Calculated properties

r2SCAN gives V_Si-mediated P_Si diffusion in 4H-SiC (path: the lowest for long-range travel within one plane, charge -2) (remark: a rival form or path lies close; the supercell may bias an open shell's anisotropy; not checked against measurements) a slope of the migration barrier with tensile biaxial strain in the (001) plane of 40 meV/%, a slope of the migration barrier with tensile strain under uniaxial stress along [100] (minimum over orientations) of -52 meV/% and a slope of the migration barrier with tensile strain under uniaxial stress along [100] (maximum over orientations) of 143 meV/%.